Q: What does optB86b-vdW on r2SCAN geometries give for dissolved Ni in HfN in Fm-3m (rich limits set by the pure elements or spontaneous vacancies, ignoring other compounds) (remark: the same calculation in r2SCAN missed its lab check)?
A: The Q (V_Hf mechanism, equilibrium, Hf-rich, from the most stable site) is 5.94 eV, the Q (V_N mechanism, equilibrium, Hf-rich, from the most stable site) is 3.03 eV, the Q (V_Hf mechanism, equilibrium, N-rich, from the most stable site) is 2.87 eV and the Q (V_N mechanism, equilibrium, N-rich, from the most stable site) is 6.59 eV.